Calculated properties

Task: estimate the r2SCAN ΔSCF on r2SCAN+rVV10 geometries result for an N atom (bonded to N, and to Si and Co of the surface) of intact adsorbed N2O on clean CoSi2(111) surface with Si–Co–Si trilayer termination (adsorbed at a surface density of 0.91 × 10¹⁴ per cm²) (remark: not checked against measurements; at best metastable, as a reacted form is lower).
Answer: core-level N 1s binding-energy shift (relative to N bonded to N in gaseous N2O, after adding the adsorbate-free surface's work function) -4.68 eV, initial-state part of the N 1s shift (relative to N bonded to N in gaseous N2O, after adding the adsorbate-free surface's work function) 0.32 eV and final-state (screening) part of the N 1s shift (relative to N bonded to N in gaseous N2O, after adding the adsorbate-free surface's work function) -5.00 eV